Simulation summary

Sr3Ni6Si2P4 (Immm) | DFT-r2SCAN | shortest Ni–P distance 2.22 Å | shortest Ni–Si distance 2.28 Å | shortest Sr–P distance 3.15 Å